Simulation summary

Formula & Symmetry & Case & Theory & Remark & Result & experiment \\
\hline
the reaction Ir(EtCp)(chd)(g) + 9/2 CH3CH2OH(g) → Ir(s) + 9/2 CH3CHO(g) + 13/2 C2H4(g) & - & chd: 1,3-cyclohexadiene & ωB97M-V with measured sublimation enthalpies & this method missed its lab check & ΔH(298 K) of reaction 4.81 eV & - \\
α-Al2O3 & R-3c & Se on O's site, net spin 1 μB at charge +5 and 0 μB at charge +4 & HSE06 & it has rearranged away from the named sites; an unsure charge correction; such values missed their lab check & photoluminescence linewidth at 0 K for recombination of a conduction-band electron with the defect in charge state +5 0.61 eV & - \\
α-cristobalite SiO2(101) with 4.9 single silanols per nm² & - & O atom (in Cl3H2HfO2Y; bonded to Hf and Y) of the adsorbed product of the step Y-O-H* + HfCl4 → Y-O-HfCl3* + HCl (earlier: YCp3 binds at O-H and loses Cp as CpH, then H2O replaces the grafted group's Cp with OH, releasing CpH (twice)), coverage 0.61 per nm² & HSE06 ΔSCF on r2SCAN+rVV10 geometries & its lab check passed, but had no case like this; one OH had gained or lost an atom beforehand, which the equation doesn't show; the product may have lower forms & O 1s BE (vs. E$_{vac}$ of the adsorbate-free surface, one-point calibration to experiment) 536.16 eV; O 1s BE shift from the substrate signal -1.79 eV & - \\
CH$_2$N(a) → CH$_2$(a) + N(a) on the Al-terminated (110) face of Al$_3$Ti & - & - & rev-vdW-DF2 & - & breaking C-N bond distance at the TS 2.00 Å; rigid-slab imaginary frequency at the first-order saddle point, given as a positive number 484 1/cm; q$_{ads}$(TS), net Bader charge -2.74 e; E$_{ZPE}$(TS) − E$_{ZPE}$(IS) -0.11 eV & - \\
gas-phase ion-pair formation e⁻ + Ir(thd)(CO)2 → Ir(CO)2⁻ + thd⁺ (rearranged) + e⁻ & - & thd: 2,2,6,6-tetramethyl-3,5-heptanedionato & PBE0-D3(BJ)//ωB97X-D3(BJ) & not checked against measurements & thermochemical onset at 0 K 8.71 eV & - \\
non-crystalline HfO$_2$ with 6.7 surface OH groups per square nanometer & - & reaction O-H* + HfCp(NMe2)3 → O-Hf(C5H5)(NMe2)2* + HNMe2 (HfCp(NMe2)3 = (cyclopentadienyl)tris(dimethylamido)hafnium) at a full inhibitor layer of ethanethiol (bound by EtSH + OH* → C2H5S* + H2O; 3.3 per nm²), less one molecule per cell,, 1.19 nm² cell & optB88-vdW//r2SCAN+rVV10 & not checked against measurements; a lower path may exist; one patch of a glass that a learned potential made & E$_{TS}$ relative to the separated reactants -0.05 eV; barrier height measured from the adsorbed state 1.45 eV; ΔE$_{TS}$ = E$_{TS}$(with inhibitor) − E$_{TS}$(without inhibitor), best site on each surface 1.68 eV & - \\
the reaction Co(CH3N(CH3)CH2CHN(CH3)CH3)Cl2* → CoCl2* + CH3N(CH3)CH2CHN(CH3)CH3* on Si-terminated CoSi2(111) & - & - & harmonic transition-state theory on optB88-vdW//rev-vdW-DF2 & the same calculation in rev-vdW-DF2 missed its lab check on barriers; a bond is so stretched that an adsorbate may be little more than its pieces; the barrier may be far too high, as the path may not begin at the reactant's lowest pose; no saddle was found on the path & log10(k$_f$/s⁻¹) at 200 °C 6.8; log10(k$_f$/s⁻¹) at 300 °C 8.1; log10(k$_f$/s⁻¹) at 400 °C 9.0 & - \\
loss of F⁻ from HfF$_3$(NH$_2$) on gas-phase electron attachment to leave neutral HfF$_2$(NH$_2$) & - & - & CCSD(T)//ωB97X-D3(BJ) & not checked against measurements & thermochemical onset at 0 K 3.58 eV & - \\
elementary step H$_2$O* + Cl* → HCl* + OH* on C49-phase TiSi$_2$(021) with Si termination (axis order a < c < b) & - & - & optB88-vdW//rev-vdW-DF2 & not checked against measurements & ΔE$_{rxn}$ (species adsorbed separately) 0.26 eV & - \\
bare Ru(0001) versus amorphous Si3N4 with 4.3 NH2 and 4.3 NH per nm² & - & initial uptake of bis(ethylcyclopentadienyl)ruthenium after the inhibitor chlorotrimethylsilane (100 Pa; a full layer wherever it stays), precursor at 10 Pa & transition-state theory on optB88-vdW//r2SCAN+rVV10 (no better than guessing on published processes) & r2SCAN+rVV10 missed its lab check on sticking probabilities; first steps on ideal surfaces, not a film's selectivity; one patch of a glass that a learned potential made; the slab has a lower form; this approach missed its lab check on selectivity; uptake on Ru(0001) may be too high; uptake on Si3N4 is rough & base-10 logarithm of the uptake rate on Ru(0001) relative to Si$_3$N$_4$ at 150 °C 20.4; base-10 logarithm of the uptake rate on Ru(0001) relative to Si$_3$N$_4$ at 250 °C 17.5 & - \\
the gas-phase dissociative ionization e⁻ + SiF3(NCO) → SiF3 + NCO⁺ + 2 e⁻ & - & - & B2GP-PLYP-D3(BJ)//ωB97X-D3(BJ) & not checked against measurements & thermochemical onset at 0 K 17.26 eV & - \\
low-density a-InGaZnO$_4$ model with ρ = 5.53 g·cm⁻³ & - & O atom (of a hydroxyl; neighbours In at 2.09 Å (which has 5 O), In at 2.14 Å (6 O), In at 2.52 Å (7 O); H at 0.996 Å; 1.0 Å from the defect) at interstitial H (charge +1; as a hydroxyl; nearest metals Zn at 2.5 Å, In at 2.6 Å, In at 2.6 Å, In at 2.7 Å and Ga at 2.9 Å) & r2SCAN & such values missed their lab check; a learned potential made the glass & oxygen-17 quadrupolar coupling C_Q -4.06 MHz; η$_Q$ 0.86 & - \\
cubic carbon & #227 & substitutional lanthanum, charge +1, no free-carrier scattering, 1e20 defects/cm³ & r2SCAN + T-matrix and Boltzmann transport & this method missed its lab check on dopants that give free carriers & average phonon-defect scattering rate at 4 THz due to force-constant changes only 0.33 ns⁻¹; average phonon-defect scattering rate at 6 THz due to force-constant changes only 1.7 ns⁻¹; average phonon-defect scattering rate at 8 THz due to force-constant changes only 6.0 ns⁻¹; average phonon-defect scattering rate at 12 THz due to force-constant changes only 49 ns⁻¹; average phonon-defect scattering rate at 16 THz due to force-constant changes only 210 ns⁻¹; average phonon-defect scattering rate at 24 THz due to force-constant changes only 160 ns⁻¹ & - \\
substitutional defect Pt_Mo in an unsupported 2H-MoS$_2$ sheet one monolayer thick & - & - & HSE06 & such sites, shapes and spins missed their lab check & minimum Pt–S distance for defect charge 0 2.31 Å; net atomic charge of Pt from Bader analysis, charge state 0 0.23 e; net spin polarization N_↑ − N_↓ in the -1 charge state 1 μ_B; minimum Pt–S distance for defect charge -1 2.31 Å; net atomic charge of Pt from Bader analysis, charge state -1 0.24 e; net spin polarization N_↑ − N_↓ in the -2 charge state 0.0 μ_B & - \\
O on N's site in a stack of amorphous HfO2 and amorphous SiO2 between TiN(001) electrodes with 1.7 more O per nm² & - & in the electrode's outer plane at interface 1 (with the amorphous HfO2), at a site bonded to 5 Ti, 8.6×10¹³ per cm² & r2SCAN & one site in one model; only its sign was checked against measurements & ΔΦ$_e$, positive for increasing effective work function -0.04 eV & - \\
gas-phase dissociation tBuCl⁺ → CH3CClCH3⁺ + CH3 & - & parent molecule: tert-butyl chloride & ωB97M-V//ωB97X-D3(BJ) & not checked against measurements; the ion is at best metastable & reaction energy for dissociation at 0 K 0.49 eV & - \\
gas-phase EI fragmentation NFBr$_2$ + e⁻ → [NFBr]⁺ + Br + 2e⁻ & - & - & ωB97M-V//ωB97X-D3(BJ) & not checked against measurements & thermochemical onset at 0 K 11.45 eV & - \\
4H-SiC(0001), with one OH on each top Si atom & - & reaction O-H* + SiMe3(NMe2) → O-SiMe3* + HNMe2 (SiMe3(NMe2) = (dimethylamino)trimethylsilane), 0.98 nm² cell & r2SCAN+rVV10 & on the hexagonally stacked one of this polytype's two terraces & bond distance of the new Si-O bond in the final state 1.66 Å & - \\
R3m-phase InGaZnO$_4$ doped on the In site at W/(W + In) = 11.1 at.% (1.4×10²¹ W atoms/cm³) & - & crystal with Ga and Zn in separate layers, periodic array of neutral dopants, at the undoped r2SCAN lattice, site symmetry m, no spin-orbit coupling & HSE06 on r2SCAN geometries & this method missed its lab check; dopant states pin the Fermi level, so the carrier count is an estimate & c-axis optical effective mass of the undoped host at the same electron density in the rigid-band approximation 0.312 m_0; optical effective mass normal to c of the undoped host at the same electron density in the rigid-band approximation 0.308 m_0 & - \\
neutral Ni atom interacting with a neutral Tc atom in vacuum & - & lowest electronic state found, spin-unrestricted & scalar-relativistic ωB97M-V & unlike r2SCAN's & net number of unpaired electrons at 0.6 Å 1; net number of unpaired electrons at 1 Å 1; net number of unpaired electrons at 1.3 Å 1 & - \\
c-silicon & - & boron interstitial, charge +1, no free-carrier scattering, 1e20 defects/cm³ & PBEsol (partly with r2SCAN force constants) + T-matrix and Boltzmann transport & the same calculation in r2SCAN missed its lab check on dopants that give free carriers; from a small supercell, whose images affect the defect strongly & phononic thermal conductivity k$_{ph}$ at 200 K 157 W/(m K); phononic thermal conductivity k$_{ph}$ at 400 K 68.9 W/(m K); phononic thermal conductivity k$_{ph}$ at 600 K 44.9 W/(m K) & - \\
wurtzite gallium nitride & #186 & nickel interstitial, charge +2, 2 unpaired electrons, no free-carrier scattering, 1e20 defects/cm³ & r2SCAN + T-matrix and Boltzmann transport & this method missed its lab check on dopants that give free carriers; the defect's scattering is probably a little low; leaves out scattering by the defect's spin or reorientation & lattice thermal conductivity perpendicular to the c axis at 300 K 121 W/(m K); κ$_L$ ∥ c at 300 K 114 W/(m K) & - \\
vacuum-separated ZrO$_2$ (101) slab containing 8 cation planes and constructed from the non-centrosymmetric orthorhombic structure (space group Pca2_1) & - & polar axis c, with 1 × (O replaced by 2 F) on each face per 37 Å² cell, faces named by its polarization as cut & one-shot HSE06 on r2SCAN+rVV10 orbitals and geometries & not checked against measurements; the film left that phase as it relaxed, and what it became depends on the search; the k-mesh can miss a band edge & surface ionization energy at the positive end of the polarization 8.86 eV; ionization potential (IP) of the negative polar face 8.85 eV; E$_{ea}$ (positively polarised face) 3.30 eV; electron affinity of the negative polar surface 3.29 eV; computed VBM–CBM gap (counting any surface states) 5.56 eV & - \\
beta-hafnium tetrafluoride & - & - & RPBE//rev-vdW-DF2 & not checked against measurements; has imaginary modes & formation energy per atom -3.56 eV per atom & formation enthalpy -461.4 kcal/mol (monoclinic, 298 K) \\
Sn_i in amorphous Si$_3$N$_4$ & - & charge +2, Fermi level at mid-gap, mean over cells' lowest sites & r2SCAN & not checked against measurements; a learned potential made the glass; the guest binds to a flaw of the glass in some cells & solution energy referenced to bulk Sn 2.57 eV; solution energy relative to an isolated Sn atom -0.56 eV & - \\
Mo(CH3C(CH2)(CH3)N)((CH3)3CN)(N(CH3)2)2 adsorbed on Si-terminated hexagonal MoSi2(10-11) & - & - & rev-vdW-DF2 & some starts fell apart, so it may be short-lived & smallest bond length between Mo of the adsorbate and Si of the surface 2.64 Å; shortest bond from adsorbate Mo to surface Mo 2.92 Å; smallest bond length between C of the adsorbate and Si of the surface 1.91 Å; smallest bond length between H of the adsorbate and Mo of the surface 2.00 Å; smallest bond length between N of the adsorbate and Si of the surface 1.79 Å; smallest bond length between N of the adsorbate and Mo of the surface 2.29 Å & - \\
transition structure for Mo(OH)Cl$_4$ formation by gas-phase addition of HCl to MoOCl$_3$ & - & doublet path & ωB97X-D3(BJ) & - & H-Cl distance (breaking bond) 1.61 Å; bond order (Mayer) of the H–Cl bond undergoing cleavage 0.43; length of the forming Mo–Cl bond 2.58 Å; Mayer's bond order for the nascent molybdenum-chlorine bond 0.61; length of the forming H–O bond 1.19 Å; Mayer's bond order for the nascent hydrogen-oxygen bond 0.46 & - \\
bare W(110) & - & reaction Mo(CO)6 → Mo(CO)6* (between the inhibitors) at a full inhibitor layer of ethanol (bound by EtOH → C2H5O* + ½ H2; 6.7 per nm²), 1.48 nm² cell, gas at 10 Pa & transition-state theory on r2SCAN+rVV10 & not checked against measurements; from a constrained structure, not a true saddle; the inhibitors move aside, over an unknown barrier; the top may be a constrained point on the way into the layer; with estimated vibrations & common logarithm of the net per-site reaction rate in s⁻¹ at 150 °C, competition from other reactions ignored -27.4; common logarithm of the net per-site reaction rate in s⁻¹ at 250 °C, competition from other reactions ignored -22.6; common logarithm of the net per-site reaction rate in s⁻¹ at 350 °C, competition from other reactions ignored -19.3 & - \\
the gas-phase dissociation C2F5Cl → CF3CFCl + F & - & parent molecule: chloropentafluoroethane & CCSD(T)//ωB97X-D3(BJ) & not checked against measurements & bond dissociation energy (BDE) at 0 K 4.98 eV & - \\
amorphous MgSiO3 & - & reaction Si-O + H2O → Si-OH + H-O of one molecule with one Si-O bond, at one 1.62 Å bond picked as typical, with the attacked Si bonded to 4 O, and the leaving O to 1 Si and 2 Mg at angles of 98° and 130° to the bond & transition-state theory on r2SCAN+rVV10 & not checked against measurements; a learned potential made the glass; other bonds change too; may be several orders of magnitude too high; the search is unsure in glasses with a metal; rough, as the saddle's unstable mode wasn't resolved; the attacked bond doesn't fully break; no tunnelling or back reaction & lg r at 25 °C (reaction frequency r per bond in s⁻¹, gas uptake equilibrated at 1 bar) -34.8 & - \\
an isolated pair of neutral Fe and Tc atoms & - & lowest electronic state found, relative to the separate atoms & scalar-relativistic MP2 & not checked against measurements; less sure, as one determinant describes the pair poorly; far from CCSD(T), as second order isn't enough & interaction energy at a separation of 1.5 Å -1.604 eV; interaction energy at a separation of 1.8 Å -12.21 eV & - \\
polar orthorhombic (Pca21) HfO2 with Ca on 3.12% of the cation sites and compensating vacancies on 1.56% of the O sites & - & clamped to the polar phase's (111) plane at -2% biaxial strain, in its own lowest orientation, one quasi-random Hf31CaO63 cell & LDA & not checked against measurements & short lattice constant of the pseudocubic cell 4.949 Å; intermediate edge length of the pseudocubic cell 4.986 Å; longest edge of the pseudocubic cell 5.141 Å & - \\